First-principles data

DFT-r2SCAN gives Sr2Pd4ZnAs3 (P-4m2) an elastic constant (C11) of 143 GPa, an elastic constant (C12) of 46.1 GPa, an elastic constant (C13) of 85.0 GPa, an elastic constant (C33) of 130 GPa, an elastic constant (C44) of 34.5 GPa and an elastic constant (C66) of 19.6 GPa. r²SCAN+rVV10 shifted to the HSE06 gap predicts that C18H28Cl2F10P2Pd (P-1) has an onset of direct absorption at 1 per μm of 4.42 eV, a calculated onset above band gap of 0.51 eV, an onset of direct absorption at 10 per μm of 4.45 eV, a direct absorption at 589 nm of 0.00 per μm and an efficiency of an ideal solar cell 0.5 μm thick by direct absorption of 0.0 %. DFT-r2SCAN predicts that K4Tl3ScO8 (R-3m) has an electrons per atom (filled shells, K 3p) of 5.9, a band centre from the valence band top (filled shells, K 3p) of -12.42 eV, an electrons per atom (filled shells, Tl 6s) of 0.8, a band centre from the valence band top (filled shells, Tl 6s) of -5.02 eV, an electrons per atom (filled shells, Tl 6p) of 0.7 and a band centre from the valence band top (filled shells, Tl 6p) of -2.50 eV. DFT-r2SCAN predicts that FeCo8 (I4/mmm) has a wavelength (dip in reflectance) of 440 nm and a reflectance (dip in reflectance) of 54 %. DFT-r2SCAN gives Ba7La (Fm-3m) a nearest neighbours (Ba–Ba) of 4.43 Å and a nearest neighbours (Ba–La) of 4.43 Å. DFT-HSE06 predicts that Y6PoO12 (R-3) has a calculated least direct gap of 2.96 eV, a calculated band gap with spin-orbit coupling of 2.88 eV and a calculated least direct gap with spin-orbit coupling of 3.00 eV. r²SCAN+rVV10 predicts that C12H16N6Zn (Fddd) has an energy of formation of -0.1 eV/atom. DFT-r2SCAN predicts that Ca3WN3 (Cmcm) has a nearest neighbours (W–N) of 1.88 Å and a nearest neighbours (Ca–N) of 2.44 Å. r²SCAN+rVV10 gives CsRb3W2S8 (P-3m1) an energy above hull of 104 meV/atom, a cohesive energy of 4.27 eV/atom, a density of 3.36 g/cm³ and a formation energy with spin-orbit coupling of -1.068 eV/atom. DFT-r2SCAN gives SrLuCuSeS2 (Cmcm) a mean electron mass of 0.64 m_e. r²SCAN shifted to the HSE06 gap predicts that K2ScIO6 (R-3m) has a refractive index at 589 nm (across c) of 1.81 and a refractive index at 589 nm (along c) of 1.87. r²SCAN+rVV10 predicts that C4H4CuN3O3 (Pnma) has an energy of formation of -0.1 eV/atom. r²SCAN+U+rVV10 predicts that Cs3TlMn2Br9 (P-3m1) has an electrons per atom (filled shells, Cs 5p) of 6.0, a band centre from the Fermi level (filled shells, Cs 5p) of -7.35 eV, an electrons per atom (filled shells, Tl 6s) of 1.6, a band centre from the Fermi level (filled shells, Tl 6s) of -4.43 eV, an electrons per atom (filled shells, Tl 6p) of 1.2 and an electrons per atom (filled shells, Mn 3d) of 5.2. DFT-r2SCAN predicts that B2 IrAl (Pm-3m) (remark: metallic, and in good metals electrons carry most of the heat) has an electronic thermal conductivity by Wiedemann Franz at 300 K of 230 W/(m K), a bulk over shear modulus of 1.92, a longitudinal sound speed of 5.61 km/s, a transverse sound speed of 3.11 km/s, a mean sound speed of 3.46 km/s, a Debye temperature of 434 K and a minimum lattice thermal conductivity of 1.2 W/(m K). DFT-HSE06 predicts that Cs2Np3O8(SeO3)2 (P-1) has a calculated band gap of 3.4 eV. DFT-r2SCAN gives ThCr2Si2 (I4/mmm) a plasma frequency of 2.31 eV, a rms Fermi velocity of 3.30 ×10⁵ m/s, a resistivity times mean free path of 32.2 ×10⁻¹⁶ Ω m², a lowest plasma frequency of 2.11 eV, a highest plasma frequency of 2.40 eV and a resistivity times mean free path along best axis of 30.0 ×10⁻¹⁶ Ω m².